With LC-ωPBE-D3(BJ)/SMD//B3LYP-D4, we obtain for the aqueous cleavage of the Ge-O bond of GeH2(GeH3)-OH (a cluster model of germanium) by HF2⁻ (3 extra explicit H2O, [etchant] = 1 M, associative pathway) (remark: this method missed its lab check; no saddle was found, so a constrained structure stands in for it) a relative Gibbs energy of TS1 (Ge-F bond forming and H transfer, 25 °C, separated reactants taken as zero) of 55.7 kJ/mol and a relative free energy of TS2 at 25 °C (Ge-O cleavage, separated reactants taken as zero) of 32.0 kJ/mol.
With LAK ΔSCF on r²SCAN geometries, we obtain for an O atom (neighbours Ga at 1.84 Å (which has 4 O), Zn at 1.99 Å (4 O), Zn at 2.04 Å (4 O); 1.84 Å from the defect) at an O vacancy holding one H (charge +1; as H on metal; the missing O was bonded to 1 In and 2 Zn; nearest metals Zn at 1.8 Å, In at 2.2 Å, Zn at 2.3 Å, In at 2.8 Å and Ga at 3.1 Å) in amorphous InGaZnO₄ quenched at 270 K/ps (remark: not checked against measurements; a learned potential made the glass; includes a lasting rearrangement of the glass; without the cell's charged background, about 0.2 eV higher per unit of positive charge) an O 1s core-level binding energy shift relative to the O average in the defect-free film of 0.04 eV.
With r²SCAN+rVV10, we obtain for NH₃ adsorbed on diamond(100)-(2×1) with one H on each dimer atom (molecular adsorbate, areal density 0.99 nm⁻²) a minimum non-bonding separation of adsorbate N from surface H of 2.69 angstrom and a largest Δd(N-H) on adsorption of 0.001 angstrom.
With DFT (r2SCAN), we obtain for a hydrogen interstitial in aluminum arsenide AlAs (lowest formation energy configuration for each q) (remark: not checked against measurements) a min eig(Pij), elastic dipole tensor, q = -1, EF − E_VBM = 0 (positive for expansion) of -2.2 eV, a P2 (principal elastic dipole components ordered P1 ≤ P2 ≤ P3, positive = expansive), q = -1, EF = E_VBM of 1.0 eV and a largest eigenvalue of the defect force-dipole tensor at charge -1, with the Fermi level at the valence band edge (positive when the defect expands the lattice) of 2.0 eV.